crystal, symmetry, method, result
CuIn₂, C2/c, r2SCAN, n(Cu 3d) per atom summed over filled states 9.7; EF-referenced center of mass of the occupied Cu 3d partial DOS -3.41 eV; n(In 5s) per atom summed over filled states 1.2; EF-referenced center of mass of the occupied In 5s partial DOS -5.04 eV; n(In 5p) per atom summed over filled states 2.0; EF-referenced center of mass of the occupied In 5p partial DOS -3.72 eV
Sn2SeS, Pmn21, r2SCAN+rVV10 shifted to the HSE06 gap, static index of refraction (electronic only) 3.67; high-frequency relative permittivity 13.5; real refractive index (589 nm) 5.02; birefringence in the long-wavelength limit 0.195; double refraction for 589 nm light 1.121; direct absorption edge (α = 1 μm⁻¹) 1.49 eV
BaAu₄Al₈Ge, P4mm, r2SCAN, elastic stiffness constant C11 172 GPa; elastic stiffness constant C12 43.7 GPa; elastic stiffness constant C13 65.6 GPa; elastic stiffness constant C33 125 GPa; elastic stiffness constant C44 54.6 GPa; elastic stiffness constant C66 36.6 GPa
Ti₃WRh₂, P4/mmm, r2SCAN, unscreened Drude plasma energy 4.13 eV; minimum Drude plasma frequency over polarization directions 3.16 eV; lowest volume plasmon energy Ep 12.21 eV; plasmonic quality factor −ε1/ε2 at 633 nm 0.15; absorptance averaged over the solar spectrum in the opaque limit 39 %; daylight transmittance of a 10 nm film 19 %
CaCu3O4, Pm-3n, r2SCAN, magnetization M 0.00 μ_B/atom
ScMnPd₂, P4/mmm, r2SCAN, unscreened Drude plasma energy 4.48 eV; minimum Drude plasma frequency over polarization directions 3.86 eV; lowest volume plasmon energy Ep 10.44 eV; plasmonic quality factor −ε1/ε2 at 633 nm 0.03; absorptance averaged over the solar spectrum in the opaque limit 45 %; daylight transmittance of a 10 nm film 35 %
Sr₂CaPaO₆, P2₁/c, r2SCAN, size of the spin moment per oxygen atom with spin-orbit interaction included 0.12 μ_B; total spin magnetization with SOC 0.80 μB per formula unit
ZrPtZn₂, Cmcm, r2SCAN, Fermi-level density of states g(EF) in the presence of SOC 0.55 per eV per atom; atomization energy per atom with SOC 4.06 eV/atom
Ni₅InSb, P4/mmm, r2SCAN, volume per atom 13.9 Å^3/atom
NbV₅C₃, C2/m, r2SCAN, interband ε2 at 3 eV 15; interband ε2 at 5 eV 9.6
Sc₈Ge₃Te₄S, R-3m, r2SCAN, distance between the nearest scandium and germanium atoms 2.70 Å; distance between the nearest scandium and sulfur atoms 2.72 Å; distance between the nearest scandium and tellurium atoms 2.97 Å
Mg₇Si₈O₂₂F₂, Pnnm, r2SCAN, rate of change of the band gap with pressure 47.7 meV/GPa; computed band-gap deformation potential dE_g/d ln V -4.32 eV; computed hydrostatic deformation potential of the lowest direct gap (dE/d ln V) -4.32 eV; bulk modulus 90.5 GPa
LaPd2Sn2, P21/m, r2SCAN, volume per atom 22.8 Å^3/atom
C₁₂H₁₃N₃O₅, P-1, r2SCAN+rVV10 shifted to the HSE06 gap, n(589 nm) at 40° from the b axis 1.52; refractive index at 589 nm at 53° to the c axis 1.90; refractive index at 589 nm at 37° to the c axis 2.09
Ca3Rh4P4, Immm, r2SCAN, mean Bader charge on calcium atoms 1.41 e; mean Bader charge on rhodium atoms -0.50 e; mean Bader charge on phosphorus atoms -0.56 e
MgV2I6, C2/m, HSE06, size of the largest magnetic moment inside any vanadium atomic sphere 2.71 μ_B
C9H6Br3F6N3O4S2, P-1, r2SCAN+rVV10, distance between the nearest carbon and bromine atoms 1.84 Å
YCoAs₂, P4/nmm, r2SCAN, computed energy gap 0.00 eV
V₆AlGe, Pm-3, r2SCAN, small-sphere absorption in water over the 400–700 nm range 11 μm²/μm³; small-sphere absorption in water over the 700–1350 nm range 3.7 μm²/μm³
CaB₂N₂H₁₀, C2, r2SCAN+rVV10 shifted to the HSE06 gap, direct absorption edge (α = 1 μm⁻¹) 5.82 eV; computed onset energy in excess of the band gap Eg 0.63 eV; direct absorption edge (α = 10 μm⁻¹) 6.81 eV; direct contribution to the absorption coefficient at 589 nm 0.00 per μm; ideal solar cell efficiency for a 0.5 μm thick absorber with direct absorption only 0.0 %
Ag₇Zn₅Sn, Imm2, r2SCAN, CIE L* 90; a* coordinate in CIELAB color space 0.00; CIELAB b* 0.00; chroma in the CIE L*a*b* colour space 0.00
AgGeIrO₆, C2/c, r2SCAN, n(Ag 4d) per atom summed over filled states 9.4; EF-referenced center of mass of the occupied Ag 4d partial DOS -2.96 eV; n(Ge 4s) per atom summed over filled states 0.6; EF-referenced center of mass of the occupied Ge 4s partial DOS -8.01 eV; n(Ge 4p) per atom summed over filled states 0.9; EF-referenced center of mass of the occupied Ge 4p partial DOS -5.58 eV
Sr₅Zn₄In, P4/mmm, r2SCAN, computed energy gap 0.00 eV
Zr4Al2S, C2/m, r2SCAN, average atomic basin volume of zirconium from Bader analysis 18.1 Å3; average atomic basin volume of aluminum from Bader analysis 23.8 Å3; average atomic basin volume of sulfur from Bader analysis 20.4 Å3
Ca₂MnPt₃Si₄, P-4m2, r2SCAN, size of the spin moment per manganese atom with spin-orbit interaction included 3.41 μ_B
AgZn₂, Cm, r2SCAN, reflectance dip wavelength 630 nm; reflectivity at the dip 62 %
CaNiAl6, P4/mmm, r2SCAN, unsigned quadrupole coupling constant (QCC) of Ni 1.25 MHz; frequency of the uppermost Ni NQR line 0.627 MHz
InVF2, R-3m, r2SCAN+U+rVV10, electronic density of states at the Fermi level N(EF) 0.16 per eV per atom
K₂Pb₂Se₂S, C2/m, r2SCAN+rVV10, me* (DOS) 0.58 m₀; NC (300 K) 1.1e+19 per cm³; splitting between the lowest and second-lowest conduction bands 0.97 eV; hole effective mass mh* 0.60 m₀; valence-band density-of-states effective mass 1.8 m₀; effective density of states in the valence band at 300 K 6e+19 per cm³
Y₃InO, Ama2, r2SCAN+rVV10, interband ε2 at 3 eV 7.8; interband ε2 at 5 eV 4.6
ZrCo₄Ni, F-43m, r2SCAN+SOC, spin magnetization μ₀M 1.01 T
ordered Hf₀.₅Zr₀.₅Ni₂Ga, P-6m2, r2SCAN, n(Ga 4s) per atom summed over filled states 1.2; EF-referenced center of mass of the occupied Ga 4s partial DOS -7.26 eV; n(Ga 4p) per atom summed over filled states 2.6; EF-referenced center of mass of the occupied Ga 4p partial DOS -3.16 eV